CoZn [Pm-3m]
functional: DFT (PBEsol)
remark: doubtful
max. atomic spin moment m_s: 0.677 μB